## gaseous Zr2(dmap)2(OiPr)6, from the crystal with space group P-1, 2 formula units per primitive cell, an ordered model of a disordered crystal
rev-vdW-DF2 results
dipole moment: 4.36 D
mean Zr-O bond length: 2.115 Å
mean Zr-N bond length: 2.532 Å
mean bridged Zr-Zr distance: 3.298 Å

## reaction Ru(C2H5)Cp(CO)2* → Ru(cyclo[CCHCHCHCH])(C2H5)(CO)2* + H* on Ru(0001) precovered with 5.0 O per nm², simulation cell of 1.59 nm² in the surface plane
harmonic transition-state theory on r2SCAN+rVV10//rev-vdW-DF2 results
remark: the same calculation in rev-vdW-DF2 missed its lab check on clean surfaces' barriers; may be too fast, as any rise to the separated fragments isn't counted
log10 of the forward rate constant in s⁻¹ (200 °C): 9.4
log10 of the forward rate constant in s⁻¹ (300 °C): 9.9
log10 of the forward rate constant in s⁻¹ (400 °C): 10.2
log10 of the reaction probability per collision from the gas (300 °C, if the layer doesn't block it): 0.0

## an SnS-type monolayer of SnS, at +1% biaxial strain, relaxed from a polar start
r²SCAN results
remark: not checked against measurements
lattice constant along the armchair axis: 4.530 Å
lattice constant along the zigzag axis: 3.986 Å
thickness between its outer atomic planes: 2.92 Å
polar displacement of the metals along the armchair axis: 0.543 Å
in-plane 2D polarization: 389 pC/m
effective charge of a metal atom over its polar displacement: 4.0 e

## a-InZnO (In:Zn = 1:1), Zn atom (neighbours O at 2.04, 2.06, 2.17 and 2.21 Å; H at 1.65 Å; nearest metal Zn at 2.96 Å; 1.65 Å from the defect) at interstitial H (charge -1; as H on metal; nearest metals Zn at 1.7 Å, Zn at 1.8 Å, In at 2.8 Å, Zn at 2.9 Å and Zn at 3.1 Å)
LAK on r2SCAN geometries results
remark: such values missed their lab check; a learned potential made the glass; usually not the lowest form at this charge
quadrupole coupling C_Q of ⁶⁷Zn: -14.8 MHz
field-gradient asymmetry η: 0.71

## HfO2 (Pca21), Sn on Hf's site
HSE06 results
remark: the host's gap may be too narrow
transition level above valence band (0/-2): 4.53 eV
transition level below conduction band (0/-2): 1.54 eV

## oxygen vacancy near the interface of germanium (001) with GeO2, 1.9 Å into the amorphous GeO2 from interface 1, total charge 0, reaction: Ge-Ge + H2 → Ge-H + H-Ge
HSE06 + transition-state theory with a kT/h prefactor results
remark: one path at one site in one model; may include a change elsewhere in the stack; not checked against measurements
log10 of the zero-point-corrected forward rate per second (at 125 °C): -15.6
log10 of the zero-point-corrected forward rate per second (at 400 °C): -3.7
log10 of the zero-point-corrected reverse rate per second (at 125 °C): -9.4
log10 of the zero-point-corrected reverse rate per second (at 400 °C): -0.1

## ionizing electron collision with gas-phase CF3CH=CF2 that yields the CF2CHCF2 cation, a neutral F atom and 2 free electrons, parent molecule: 1,1,3,3,3-pentafluoropropene
r2SCAN-D4//ωB97X-D3(BJ) results
thermochemical threshold energy at 0 K: 12.24 eV

## P21/c monoclinic phase of ZrO2 with Ge dopants occupying 6.25% of cation sites, +3% biaxial strain relative to the polar phase's (001) plane, lowest-energy orientation for this phase, one Zr30Ge2O64 SQS cell
HSE06 on r2SCAN+rVV10 geometries results
remark: not checked against measurements
theoretical band gap (counting any defect levels): 5.19 eV

## a-InGaO (In:Ga = 3:1), O atom (bonded to 3 In at 2.11 to 2.19 Å), pristine structure from quench run 3
LAK on r2SCAN geometries results
remark: such values missed their lab check; a learned potential made the glass
quadrupole coupling C_Q of ¹⁷O: 4.23 MHz

## amorphous SiO2 with 4.1 Si-CH3 groups/nm², surface C atom (bonded to 3 H, and to C of the adsorbate; 1.1 Å above the adsorbate-free surface's top heavy atom) beside reacted HCOOH (turned into C2H5O2 (with CH3 from the slab, on Si)), surface concentration Γ = 0.69 nm⁻²
r2SCAN ΔSCF on r2SCAN+rVV10 geometries results
remark: its lab check passed, but had no case like this; one small patch, and a learned potential made the glass; other products may be lower
core-level C 1s binding energy (from the vacuum level of the adsorbate-free surface, calibrated to one measured line): 290.33 eV

## gaseous [Ta(OH)5]2
PBE0-D3(BJ) results
shortest Ta-O distance (centre to ligand): 1.895 Å
longest Ta-O distance (centre to ligand): 2.210 Å
intrinsic atomic orbital charge on the central Ta: 1.92 e
Bader charge on the central Ta: 3.10 e
distance between the two central atoms: 3.443 Å

## pseudomorphic Ta/W(110)
RPBE results
remark: the same calculation in r2SCAN+rVV10 missed its lab check on wetting
energy per atom to add monolayer 1 from the unstrained bulk metal (negative if it wets): -0.42 eV
energy per atom to add monolayer 2 from the unstrained bulk metal: -0.03 eV
energy per atom to add monolayer 3 from the unstrained bulk metal: 0.09 eV
change in surface energy from the first monolayer, against the bulk metal: -0.94 J/m²
binding energy per atom of the first monolayer against free atoms (positive if bound): 7.90 eV
energy per atom to bury the first monolayer under the substrate's top layer: 0.18 eV

## the aqueous equilibrium C4H4O4 ⇌ C4H3O4⁻ + H⁺, ligand, in any protonation state: maleate
r2SCAN-D4/SMD//B3LYP-D4 with 12 explicit outer waters results
remark: the method's mean absolute error on like measurements is 2.0 log units
pKa at 25 °C: 1.0

## gaseous FeH(CO)3⁻, triplet, anion of: tricarbonylhydridoiron
r2SCAN-D4//ωB97X-D3(BJ) results
remark: the singlet is spin-contaminated, so the true gap may differ much; a ground state's spin is unsure
electronic energy of the singlet relative to the triplet: 0.09 eV

## near-interface oxygen vacancy at Al2O3/4H-SiC(0001), interface 2, 4H-SiC (000-1) (C face)/amorphous Al2O3, d = 4.3 Å into the Al2O3, site bonded to 3 Al atoms
HISS results
remark: one site in one model; not converged with the cell's size; a lower structure may be missing; the same calculation in HSE06 missed its lab check
transition level above valence band of 4H-SiC (+2/0): 1.92 eV

## the aqueous cleavage of the Si-Si bond of SiF3-SiH3 (a cluster model of silicon) by water, 3 further explicit waters, in pure water, associative path
ωB97M-V/C-PCM//B3LYP-D4 results
remark: this method missed its lab check; the change with temperature is unreliable
log10 of the Eyring rate per bond in s⁻¹ (80 °C, in pure water): -5.4
log10 of the Eyring rate per bond in s⁻¹ (160 °C, in pure water): -3.5

## KCu4Se3 (P4/mmm), DFT-r2SCAN optimised crystal structure
HSE06 + Boltzmann transport with a constant mean free path results
remark: not checked against measurements
transverse orbital magnetoresistance Δρ/ρ (averaged over three axes, with field times mean free path at 100 T nm): 0.81 %
transverse orbital magnetoresistance Δρ/ρ (averaged over three axes, with field times mean free path at 1000 T nm): 36 %
longitudinal orbital magnetoresistance Δρ/ρ (averaged over three axes, with field times mean free path at 100 T nm): 0.25 %
longitudinal orbital magnetoresistance Δρ/ρ (averaged over three axes, with field times mean free path at 1000 T nm): 3.3 %

## gaseous TaCl2(OEt)⁻, doublet, anion of: dichloro(ethoxo)tantalum
ωB97X-D3(BJ) results
highest Hirshfeld spin population on one Cl atom: 0.07
Hirshfeld spin population on the ethoxo ligand: 0.00

## initially bare rutile TiO2(110), after adsorbing 3.5 HBr per nm², 1.15 nm² cell
r2SCAN+rVV10 results
remark: sensitive to the slab's thickness
mean Bader charge (added Br bonded to 1 Ti): -0.53 e
mean Br-Ti bond length (added Br bonded to 1 Ti): 2.456 Å

## Pt(MeCp)Me3 adsorbed on 4H-SiC(0001), with one OH on each top Si atom, adsorbed without dissociation, 1.02/nm²
rev-vdW-DF2//r2SCAN+rVV10 results
remark: not checked against measurements; an idealized termination
adsorption energy (negative if bound): -0.53 eV

## diffusion of the Si vacancy along the coincidence interface of tetragonal WSi2(110) with Ta-terminated WC-type TaN(0001), lattices matched 4:9 by surface cells, in-plane rotation 0.2°, TaN lattice strained to fit by 3.1% and 2.3%
RPBE results
remark: the same calculation in r2SCAN missed its lab check; an idealized interface
segregation energy from the same defect in bulk WSi2 (negative if bound): -1.17 eV

## amorphous Ga-Zn oxide (Ga:Zn = 1:2), Ga atom (bonded to 4 O; 3.08 Å from the defect) at interstitial H (charge -1; as H on metal; nearest metals Zn at 1.6 Å, Zn at 1.8 Å, Ga at 2.8 Å, Ga at 2.9 Å and Ga at 3.1 Å)
HSE06 on r2SCAN geometries results
remark: such values missed their lab check; a learned potential made the glass; usually not the lowest form at this charge
quadrupole coupling C_Q of ⁷¹Ga: -14.6 MHz

## the aqueous cleavage of the Si-O bond of Si(OSiH3)3-OH (a cluster model of SiO2) by water (helped by H3PO4), 3 further explicit waters, etchant at 1 mol/L, associative path
PBE0-D3(BJ)/SMD//B3LYP-D4 results
remark: this method missed its lab check
Gibbs energy barrier at 25 °C (largest rise from the reactants or any minimum reached first): 72.9 kJ/mol
log10 of the Eyring rate per bond in s⁻¹ (25 °C, 1 mol/L of etchant): 0.0

## polar orthorhombic (Pca2_1) ZrO2, Y on 12.5% of cation sites, Ce on 6.25% of cation sites, compensating O vacancies on 3.12% of O sites, unstressed, one Zr26Y4Ce2O62 special quasi-random structure, single-domain, long axis labelled 1, positive 3 along the polarization relative to the fluorite parent phase
r2SCAN+rVV10 results
remark: not checked against measurements; the polar phase is strongly distorted
elastic constant C11: 325 GPa
elastic constant C22: 386 GPa
elastic constant C33: 373 GPa
elastic constant C23: 126 GPa
elastic constant C13: 100 GPa
elastic constant C12: 122 GPa

## 5-layer stack of WS2 in AbA BcB AbA BcB CaC stacking, anion positions in capital letters, lowest atomic plane first
rev-vdW-DF2 with spin-orbit coupling results
remark: not checked against measurements
mean electrostatic potential at layer 2's atoms minus layer 1's (from the bottom): -50.7 mV
mean electrostatic potential at layer 3's atoms minus layer 2's (from the bottom): 59.3 mV
mean electrostatic potential at layer 4's atoms minus layer 3's (from the bottom): -60.3 mV
mean electrostatic potential at layer 5's atoms minus layer 4's (from the bottom): -68.5 mV

## electron-attachment-induced fragmentation of vapor-phase H2CN into CH2⁻ and neutral N, parent molecule: methaniminyl radical
PBE0-D3(BJ)//ωB97X-D3(BJ) results
remark: not checked against measurements
thermochemical threshold energy at 0 K: 5.89 eV

## InGaZnO4 (R3m) with F on 2.78% of the O sites (1.4×10²¹ cm⁻³), crystal with Ga and Zn in separate layers, periodic array of neutral dopants, site beside 1 Ga and 3 Zn, at the undoped r2SCAN lattice, site symmetry m, no spin-orbit coupling
HSE06 on r2SCAN geometries results
remark: not checked against measurements; another form is close in energy, and other methods may prefer it
shift of the valence band edge on doping (aligned at the host's cores): -0.113 eV
spectral weight kept by the valence band edge: 82 %
share of the valence band edge on F: 0.2 %
shift of the conduction band edge on doping (aligned at the host's cores): -0.214 eV
spectral weight kept by the conduction band edge: 99 %
share of the conduction band edge on F: 0.4 %

## clean Mo(110), reaction MoO2Br2 → MoO2Br* + Br* at a full inhibitor layer of acetylacetone (enol) (bound by Hacac → C5H7O2* + ½ H2; 3.3 per nm²), 1.54 nm² slab cell, gas phase at 10 Pa
transition-state theory on optB88-vdW//r2SCAN+rVV10 results
remark: not checked against measurements; from a constrained structure, not a true saddle; the adsorbed precursor is ionized, so this holds only at about one per cell; the inhibitors move aside, over an unknown barrier; the top may be a constrained point on the way into the layer; with estimated vibrations
log10 of the rate constant of the reaction from the adsorbed state in s⁻¹ (400 °C): -5.3

## Ag_Ti substitutional defect in amorphous Ti47N33O20, average over sites
r²SCAN results
remark: not checked against measurements; a learned potential made the glass; some hops don't start from their lowest state; some hops differ from the host atom's; sites were chosen for an easy hop of the host's atom
binding energy to a neighbouring Ti vacancy (positive if they attract): 0.17 eV

## non-crystalline In–Ga–Zn oxide with [In]:[Ga]:[Zn] = 2:2:1, O atom (bonded to 1 In, 2 Ga and 1 Zn; to 1 In and 2 Ga without the defect; 3.43 Å from the defect) at interstitial H (charge -1; as H on metal; nearest metals Ga at 1.6 Å, In at 2.7 Å, Zn at 2.8 Å, In at 3.1 Å and Ga at 3.5 Å)
HSE06 on r2SCAN geometries results
remark: such values missed their lab check; a learned potential made the glass; usually not the lowest form at this charge; includes a lasting rearrangement of the glass
quadrupole coupling C_Q of ¹⁷O: 3.22 MHz

## H-covered Ge(001)-2×1 with one Ga atom in place of the first atom's dimer partner, reaction H* + H* → H2(g) (recombinative desorption) at neighbouring atoms of two dimers in one row (Ge-H and Ge-H), bare Ga (no H), cell area 2.56 nm²
rev-vdW-DF2//r2SCAN+rVV10 results
remark: not checked against measurements
reaction energy (to the separated products): 1.04 eV
reaction energy (to the adsorbed products, before desorption): 0.98 eV
desorption energy of the gaseous product: 0.06 eV

## K atom adsorbed on the surface of a freestanding 1T-PtS2 monolayer
HSE06 results
most stable charge with Fermi level in mid gap: 1 e
highest stable charge: 1 e
lowest stable charge: 0.00 e